Simulation summary

GGA-PBEsol gives lutetium aluminum tungsten oxide (LuAlWO6) in P312, #149 (at the lattice parameters of LaAlWO6) a calculated VBM–CBM gap of 3.0 eV.